Computed values

| Crystal | Symmetry | System | Method | Result |
|---|---|---|---|---|
| Pb4C3Ge | P-43m | -1.5% uniaxial strain along [110] | DFT-PBE | mean density of states in a window of roughly ±0.2 eV centred on EF 0.199 states/eV per atom; E_strained − E_unstrained 1.492 meV atom⁻¹; σ (uniaxial, tension positive) -1.340 GPa |
| ordered HfSn0.5Si0.5O4 | I-4m2, No. 119 | +4.5% biaxial strain parallel to (100) | AM05 | mean high-frequency relative permittivity 4.344; direction-averaged n(0) 2.084 |
| ordered Mg0.25Zn0.75O | Pm, No. 6 | - | DFT-PBEsol | atomic volume 11.9 Å^3/atom |
| In3N8Sc4Y | Pm, No. 6 | +2% biaxial strain parallel to (001) | hybrid DFT (HSE06) | calculated smallest direct gap 2.240 eV |
| K2Se5 | P212121, No. 19 | - | DFT-PBE | calculated smallest direct gap 1.060 eV |
| ordered CoNiSn0.5Si3.5 | Fmm2, No. 42 | using the Co2Ni2Si7Ge cell parameters | DFT (LDA) | mean density of states in a window of roughly ±0.4 eV centred on EF 0.210 states/eV per atom |
| Hf2N2O | P2, No. 3 | - | DFT (r2SCAN) | theoretical density 10.76 g/cm^3; mean NN distance 2.077 Å; cell parameter a 5.753 Å; lattice parameter b 5.411 Å; cell length c 7.979 Å; cell angle beta (conventional cell) 94.59 deg |
| AlBe3Bi2P | P-6m2, No. 187 | - | PET-MAD-S 1.6 (machine-learned potential) | formation energy 0.27 eV atom⁻¹ |